Formula & Symmetry & System & Functional & Remark & ΔE$_{sub}$ [eV] \\
\hline
ordered Sn$_{0.5}$Ge$_{0.5}$Te & Pm, No. 6 & aluminum substitutional on germanium (site 2 of 2), 1 out of 8 & vdW-DF-cx & doubtful: it includes the strain energy of another functional's geometry & -0.10 \\
MgRh$_2$Bi$_4$ & R$\bar{3}$m, No. 166 & silver substitutional on magnesium, 1 out of 4 & SevenNet-0 (machine-learned potential) & - & 0.72 \\
Sc4BBi2 & I4/mmm & Sn substituting for Bi, 1 in 10 & SevenNet-l3i5 (machine-learned potential) & - & 0.05 \\
tellurium & P2$_1$2$_1$2$_1$, No. 19 & substitutional antimony (site 2 of 4), 1 out of 32 & DFT (PBEsol) & - & 0.36 \\
Hf$_6$PdAs$_2$ & P31m, No. 157 & tantalum substitutional on hafnium (4-fold site), 1 out of 18 & HSE06 hybrid DFT & - & 0.48 \\
LaPdP & P63/mmc & Zn substituting for Pd, 1 in 8 & DFT (PBEsol) & - & 1.43 \\
Ca$_4$BiTe$_2$Br & I4/mmm, No. 139 & arsenic substitutional on bismuth, 1 out of 5 & r2SCAN meta-GGA & - & -1.00 \\
CaH$_2$PbO$_2$Br$_2$ & Cm, No. 8 & chlorine substitutional on bromine (site 2 of 2), 1 out of 8 & HSE06 hybrid DFT & doubtful: it includes the strain energy of another functional's geometry & -0.30 \\
h-TiAl$_2$ & - & sodium substitutional on titanium, 1 out of 12 & PET-MAD-S 1.6 (machine-learned potential) & - & 2.58 \\
H$_2$CdO$_2$ & Cm, No. 8 & gallium substitutional on cadmium, 1 out of 6 & MACE-MPA-0 (machine-learned potential) & - & -0.67 \\
In$_4$Ga$_3$P$_3$Sb$_4$ & P1, No. 1 & lead substitutional on indium (site 2 of 4), 1 out of 8 & optB86b-vdW & doubtful: it includes the strain energy of another functional's geometry & 0.86 \\
MgAgSe2O6 & C2/m & Bi substituting for Se, 1 in 6 & DFT-LDA & doubtful: it includes the strain energy of another functional's geometry & 0.97 \\